Calculated properties

When an O atom (neighbours Zn at 1.88 Å (which has 4 O), Zn at 2.02 Å (5 O), Zn at 2.06 Å (4 O), In at 2.32 Å (4 O); 3.4 Å from the defect) at an O vacancy (charge 0; the missing O was bonded to 1 In and 3 Zn; nearest metals Zn at 1.7 Å, In at 1.9 Å, Zn at 1.9 Å, Zn at 2.2 Å and Zn at 3.0 Å) in amorphous In-Zn oxide (In:Zn = 1:3) (1 eV broadening, energy scale calibrated to ZnO's measured peak) is calculated with LAK with a full core hole on r2SCAN geometries (remark: not checked against measurements; a learned potential made the glass; it may ionize in a larger cell), the peak cross-section of the O K-edge absorption (1st of 4 peaks) is 0.75 Mb, the peak cross-section of the O K-edge absorption (2nd of 4 peaks) is 0.77 Mb, the peak cross-section of the O K-edge absorption (3rd of 4 peaks) is 0.62 Mb and the peak cross-section of the O K-edge absorption (4th of 4 peaks) is 0.61 Mb. We ran DFT (r2SCAN) on Al5Mo (R-3c) (remark: not checked against measurements) and found that its product ρλ of resistivity and mean free path (constant mean free path, along a) is 22.3 ×10⁻¹⁶ Ω m², its product ρλ of resistivity and mean free path (constant mean free path, along c) is 19.7 ×10⁻¹⁶ Ω m² and its product ρλ of resistivity and mean free path (constant mean free path, averaged over directions) is 21.4 ×10⁻¹⁶ Ω m². When an O atom (bonded to 2 In and 2 Ga; 3.65 Å from the defect) at an O vacancy holding one H (charge -1; as H on metal; the missing O was bonded to 2 In and 1 Ga; nearest metals In at 1.9 Å, Ga at 2.1 Å, In at 2.3 Å, Zn at 2.7 Å and Zn at 3.2 Å) in amorphous In-Ga-Zn oxide (In:Ga:Zn = 2:1:1) is calculated with LAK on r2SCAN geometries (remark: such values missed their lab check; a learned potential made the glass; it may ionize in a larger cell; metals trap two of the electrons, and in HSE06 such forms are almost never as stable as charge +1), the quadrupole coupling C_Q of ¹⁷O is -2.69 MHz. We ran hybrid DFT (HSE06) on the vacancy-fluorine pair (V_O–F_O) in m-zirconium(IV) oxide (charge 0, spin 1/2, on the O site with 4 Zr at a mean 2.21 Å and the O site with 3 Zr at a mean 2.09 Å, about C1 symmetry, nucleus: F with 3 Zr at 2.14 to 2.27 Å, part of the defect, 2.23 Å from the atom with the most spin) and found that its net spin on the atom (in its Voronoi cell) is 0.043 electrons and its net p spin on the atom (in its PAW sphere) is 0.006 electrons.